Simulation summary

We ran r²SCAN+rVV10 on CaCs₂P₂S₆ in #14 and found that its theoretical density is 2.94 g/cm^3, its formation energy with respect to competing phases is -19 meV atom⁻¹ and its crystal binding energy relative to isolated atoms is 3.90 eV/atom. When InZrB in #164 is calculated with r2SCAN, the theoretical density is 7.13 g/cm^3, the formation energy with respect to competing phases is 114 meV atom⁻¹, the crystal binding energy relative to isolated atoms is 5.37 eV/atom and the Fermi-level density of states is 0.63 per eV per atom.